Compound & Symmetry & System & Theory & Result \\
\hline
Co-Pt-Ni compound Co4PtNi8 & C2/m, monoclinic & (001) surface, film thickness 10.2 Å & PET-OMat-S (machine-learned potential) & surface energy γ 2.72 J m⁻² \\
Ba3InSe4Br & Fmmm & I substituting for Br, 1 in 4 & hybrid DFT (HSE06) & ΔE_sub 0.80 eV \\